- Zr2AsPS2 [Imm2]: r2SCAN band centre from the Fermi level (filled shells, P 3p) -2.97 eV, electrons per atom (filled shells, S 3p) 4.6, band centre from the Fermi level (filled shells, S 3p) -3.37 eV
- Ca3Cu4Zn4 [I-43m]: r2SCAN nearest neighbours (Cu–Zn) 2.35 Å, nearest neighbours (Ca–Zn) 3.08 Å
- Sr4Te3Se [P2/c]: HSE06 calculated band gap 2.50 eV
- strontium dioxide [P4_2/mnm]: r2SCAN quadrupole coupling size (O) 18.1 MHz, highest NQR line (O) 5.41 MHz
- KPb2YBr8 [P2/m]: r2SCAN+rVV10 electron mass (along b) 0.37 m_e, electron mass (along c) 0.96 m_e, electron mass (along a) 2.5 m_e
- ScNiAs2 [I4/mmm]: r2SCAN quadrupole coupling size (Ni) 0.578 MHz, highest NQR line (Ni) 0.289 MHz
- RbInHfF6 [P-31c]: r2SCAN mean electron mass 0.66 electron masses
- MgTi4InN2 [P-6m2]: r2SCAN energy of formation -1.12 eV per atom
- Rb2(AsF6)F2 [C2/m]: r2SCAN shifted to the HSE06 gap refractive index at 589 nm (along b) 1.34, refractive index at 589 nm (at 21° from a) 1.35, refractive index at 589 nm (at 45° from c) 1.48
- Li2AgSbBr6 [R3]: r2SCAN+rVV10 electron density of states mass 3.3 m_e, effective density of conduction states at 300 K 1.5e+20 per cm³, distance to the next conduction band 0.42 eV, hole mass 1.5 m_e, hole density of states mass 3.6 m_e, effective density of valence states at 300 K 1.7e+20 per cm³
- Tl3PaI2Br6 [C2/m]: r2SCAN+rVV10 mean Bader charge (Tl) 0.67 e, mean Bader charge (Pa) 2.41 e, mean Bader charge (I) -0.60 e, mean Bader charge (Br) -0.54 e
- C6H4AgN3O3 [P-1]: r2SCAN+rVV10 electrons per atom (filled shells, Ag 4d) 9.8, band centre from the valence band top (filled shells, Ag 4d) -1.77 eV, electrons per atom (filled shells, C 2p) 2.2, band centre from the valence band top (filled shells, C 2p) -5.89 eV, electrons per atom (filled shells, O 2p) 4.7, band centre from the valence band top (filled shells, O 2p) -3.76 eV
- LiCuIn2Se4 [I-4]: r2SCAN+rVV10 nearest neighbours (Cu–Se) 2.42 Å, nearest neighbours (Li–Se) 2.51 Å, nearest neighbours (In–Se) 2.60 Å
- Ca2Pd3P3 [Immm]: r2SCAN permittivity at 633 nm (ε1) 0.49, permittivity at 633 nm (ε2) 12
- BaAg2GeTeS3 [P1]: r2SCAN+rVV10 nearest neighbours (Ge–S) 2.22 Å, nearest neighbours (Ag–S) 2.46 Å, nearest neighbours (Ge–Te) 2.58 Å, nearest neighbours (Ba–S) 3.28 Å
- BaMgGaGe2 [I-4m2]: r2SCAN mean Bader charge (Ba) 1.24 e, mean Bader charge (Mg) 1.54 e, mean Bader charge (Ga) -0.19 e, mean Bader charge (Ge) -1.29 e